Calculated properties

1. amorphous SiO2 surface bearing 4.1 OH groups per nm², reaction Ru(tmm)(CO)3 → Ru(tmm)(CO)2* + CO (Ru(tmm)(CO)3 = tricarbonyl(trimethylenemethane)ruthenium) at a full inhibitor layer of 1,3-dimethylimidazol-2-ylidene (bound by IMe + H* → C5H9N2*; 0.7 per nm²), surface cell area 1.45 nm²: ωB97M-V//r2SCAN+rVV10 (remark: not checked against measurements; from a constrained structure, not a true saddle; one patch of a glass that a learned potential made; the slab has a lower form) ETS relative to the separated reactants 0.93 eV, activation barrier from the adsorbed state 1.68 eV, transition-state destabilization by the inhibitor (positive if raised), inhibited minus uninhibited surface at their respective best sites 0.09 eV